* Mg(ClO₄)₂ (space group P2₁/c, No. 14): r2SCAN+rVV10 shear modulus 24 GPa, E 60 GPa
* Ac₃SnSe₂ (actinium tin selenide) (space group C2/c, No. 15): r2SCAN+rVV10 shear modulus 32 GPa, E 80 GPa
* In₃₆TcTe₁₈Se₁₇ (space group P3m1, No. 156): r2SCAN+rVV10 shear modulus 16 GPa, E 40 GPa
* Zr4FeCo (space group I422): r2SCAN shear modulus 31 GPa, E 85 GPa
* intermetallic Mg₂Pt (space group I4/mcm, No. 140): r2SCAN shear modulus 39 GPa, E 100 GPa
* intermetallic MoRh₂ (space group Cmcm, No. 63): r2SCAN shear modulus 143 GPa, E 369 GPa
* intermetallic AcNiSn (space group P2₁/c, No. 14): r2SCAN shear modulus 24 GPa, E 63 GPa
* La3AlSn3 (space group Cmcm): r2SCAN shear modulus 29 GPa, E 74 GPa